With PBEsol+DMFT, we obtain for a Cl_N center in tetragonal BaPdN in P42/mmc, no. 131 (1 in 8) a largest lasting moment of a d shell in the paramagnet of 0.053 μB and a largest instantaneous moment of a d shell of 0.738 μB.
With r2SCAN, we obtain for orthorhombic YZr2Ga (110) in Cmcm, no. 63 (4.2 Å film) a mean distance to the nearest neighbour of 2.807 Å, a distance between the film's outermost nuclei of 3.394 Å and a shortest distance between two atoms of 2.678 Å.
Calculations on monoclinic TaNi5 (100) in C2/m, no. 12 (15.2 Å film) with PET-OMat-S (machine-learned potential) yield a surface energy of 2.4 J/m².
With PBEsol, we obtain for tetragonal Hf8Si in I4/mmm, no. 139 a volume of 20 Å³ per atom.
Calculations on monoclinic YbFeGe (010) in C2/m, no. 12 (8.2 Å film) with r2SCAN (remark: doubtful) yield a work function of 3.7 eV.
Calculations on orthorhombic Ga3AlAs2Sb2 in Cmm2, no. 35 with DD-r2SCANH yield a calculated widest gap near the Fermi level of 0.815 eV and a calculated gap between filled and empty levels of 0.815 eV.
With PBEsol, we obtain for tetragonal InAlSe2 (100) in I4/mcm, no. 140 (8.1 Å film) a surface energy of 0.1 J/m².
Calculations on triclinic Cu3AgZn2Sn2S8 in P1, no. 1 with revM06 yield a calculated band gap of 2.5 eV.
Calculations on orthorhombic Ca4MgTe5 in Immm, no. 71 with HSE06 (remark: doubtful: it includes the strain energy of another functional's geometry) yield a formation energy of -1.6 eV per atom.
Calculations on Ta3W13 in Amm2 with r2SCAN yield a lattice constant a of 6.375 Å, a lattice constant b of 9.021 Å and a lattice constant c of 9.029 Å.
Calculations on orthorhombic CoNi3Al3 (100) in Imm2, no. 44 (5.3 Å film) with PBEsol yield a calculated band gap of 0.0 eV.
With r2SCAN, we obtain for orthorhombic Zr2Pd2Au (001) in Cmcm, no. 63 (9.7 Å film) a mean distance to the nearest neighbour of 2.729 Å, a distance between the film's outermost nuclei of 7.359 Å and a shortest distance between two atoms of 2.678 Å.
With r2SCAN, we obtain for monoclinic Pt12SiGe3 in Cm, no. 8 a density of states within about 0.4 eV of the Fermi level of 0.325 states/eV per atom and an energy of mixing from Pt3Si and Pt3Ge in the C2/m structure of 2.833 meV/atom.
Calculations on Au substituting for Cu (next to 8 Al and 4 Pt) in Pt3Cu2Al3 in P4mm (1 in 8) with HSE06 yield a density of states within about 0.4 eV of the Fermi level of 0.282 states/eV per atom.
Calculations on tetragonal TiCo8 (100) in I4/mmm, no. 139 (11.2 Å film) with r2SCAN (remark: doubtful) yield a density of states within about 0.2 eV of the Fermi level of 0.822 states/eV per atom, a spin polarisation near the Fermi level of -70.37 % and a largest spin moment on one atom of 2.004 μB.
With HSE06, we obtain for a Pd_Fe center (next to 8 Fe) in D03 triiron silicide (8.33% Pd) a density of states within about 0.4 eV of the Fermi level of 0.471 states/eV per atom, a spin polarisation near the Fermi level of -44.40 %, a net spin moment of the cell of 28.46 μB and a largest spin moment on one atom of 2.868 μB.